Calculated properties

Compound; Symmetry; System; Method; Remark; Vacuum work function [eV]
Nb2Mo2CN3; P2/m; (110) surface, 12.7 Å film; r²SCAN; -; 3.71
WSnS4; C2/m; sheet, 4 layers; SCAN+rVV10; -; 6.09
Nb2Pd; I4/mcm; (101) surface, 6.0 Å film; BEEF-vdW; -; 4.40
Ni3Si4 (nickel silicide); No. 12; (010) surface, 5.4 Å film; r²SCAN; -; 4.92
NbTe2 (niobium telluride); -; sheet; HSE; doubtful: this k-mesh is coarse for a metal; 5.14
ZrNi5Al4 intermetallic; No. 123; (110) surface, 4.1 Å film; GGA-PBEsol; -; 4.45
CuO2Br; -; (11-20) film, about 9 Å thick (on the ordered crystal's own axes), with Ag for the outermost Cu; BLYP; -; 5.21
SrIrCoB2; I-4m2; (100) surface, 7.5 Å film; r²SCAN+rVV10; -; 4.06
SrCu2As2 (strontium copper arsenide); -; (100) film, about 11 Å thick (on the ordered crystal's own axes), with Ni for the outermost Cu; HISS; -; 4.28
Sc3CuZn3Si2 (scandium copper zinc silicide); No. 189; (10-10) surface, 16.6 Å film; r²SCAN; -; 3.44
Ca8PtIn2; C2/m; (001) surface, 20.2 Å film; OFR2; -; 2.92
Nb2W8Mo intermetallic; No. 12; (001) surface, 6.8 Å film; GGA-PBEsol; -; 4.00